Computed values

Q: What does HSE06 hybrid DFT give for a Si vacancy near the interface of HfO2/SiO2 on Si (110) (0.6 Å into the Si from interface 4, the lower (110) face of Si against SiO2, at a site bonded to 1 O + 3 Si) (remark: one site in one model; one charge is only metastable; the defect moves or rebonds away from this site; includes a wider rearrangement of the stack; not converged with the cell's size; this method missed its lab check)?
A: The (-1/-2) charge transition level above the Si VBM is 1.14 eV, the E_CBM(Si) − ε(-1/-2) is -0.01 eV, the (-1/-2) charge transition level above the VBM of amorphous HfO2 is 3.72 eV, the separation between the amorphous HfO2 conduction-band edge and the -1/-2 trap level, EC − Et is 1.83 eV, the (-1/-2) charge transition level above the VBM of amorphous SiO2 is 4.73 eV and the separation between the amorphous SiO2 conduction-band edge and the -1/-2 trap level, EC − Et is 2.74 eV.

Q: What does HSE06 hybrid DFT give for Si3N4/Si(111) interface with a nearby nitrogen vacancy (d = 2.4 Å from interface 1 into a-Si3N4, local coordination 3 × Si) (remark: one site in one model; one charge is only metastable; the defect moves or rebonds away from this site; this method missed its lab check)?
A: The (+1/-1) charge transition level above the Si VBM is 1.23 eV, the E_CBM(Si) − ε(+1/-1) is -0.11 eV, the (+1/-1) charge transition level above the VBM of amorphous Si3N4 is 2.71 eV, the separation between the amorphous Si3N4 conduction-band edge and the +1/-1 trap level, EC − Et is 1.73 eV, the (0/-1) charge transition level above the Si VBM is -0.18 eV and the E_CBM(Si) − ε(0/-1) is 1.30 eV.

Task: estimate the HISS result for an O vacancy near the interface of a nitrided SiO2 film on Si(001) (d = 4.0 Å from interface 1 into a-SiO2, local coordination 2 × Si) (remark: one site in one model; a metastable level in HSE06; the same calculation in HSE06 missed its lab check).
Answer: (+2/+1) charge transition level above the Si VBM 0.36 eV

Q: What does HSE06 hybrid DFT give for Au on Si's site near the interface of Si4O5N2 on Si(001) (3.4 Å into the Si from interface 1) (remark: one site in one model; one charge is only metastable)?
A: The (-1/-2) charge transition level above the Si VBM is 1.26 eV.